1. GaN (gallium nitride), Be substituting for Ga paired with Si substituting for Ga, charge 0, Cs symmetry, local vibrational mode: the 6th highest of 9, in a phonon gap: DFT-r2SCAN kinetic energy distribution (KED) fraction for the Be atom in the defect 0.27, mode kinetic energy fraction on N at 1.80 Å from the defect Be atom (higher value of 2 such neighbors) 0.23, proportion of the vibrational mode's kinetic energy carried by an N neighbour 1.80 Å away from the Be of the defect (lesser share of 2 such neighbours) 0.21, fraction of the mode's kinetic energy on one N atom 1.76 Å from the defect Si atom 0.04, fraction of the mode's kinetic energy on one N atom 1.77 Å from the defect Be atom 0.04, vibration angle of the defect's Be atom with respect to the c-axis 82 deg
2. α-Al2O3, Ca substituting for Al paired with Si substituting for Al, charge +1, spin 1/2, about C1 symmetry, nucleus: O with 4 Al at 1.87 to 2.18 Å and 1 O at 2.12 Å, with the most spin: r2SCAN on HSE06 geometries ¹⁷O nuclear quadrupole coupling e²Qq/h -7.43 MHz, net spin within the atom's Voronoi cell 0.451 electrons
3. Mn diffusion in the fcc Rh matrix, away from grain boundaries: DFT-r2SCAN (remark: this method missed its lab check) activation energy for migration of the Mn–vacancy pair on Rh sites 1.85 eV
4. aqueous Sc(OH)F(H2O)-OSc(OH)2(H2O) + HF + H3O⁺ reaction (Sc–O cleavage, Sc2O3 cluster model), 3 extra explicit H2O, [etchant] = 1 M (pre-associated), not the lowest path found, metal first coordinates the incoming group: PBE0-D3(BJ)/SMD//B3LYP-D4 (remark: this method missed its lab check; the metal has fewer neighbors than in many solids, so may react far more easily than its film; the metal may hold too few waters; ωB97M-V's barriers on metals are below measured ones; forms with a further bridge, which can be much lower, were left out) ΔG‡(25 °C, largest rise from reactants or any earlier minimum) 46.8 kJ/mol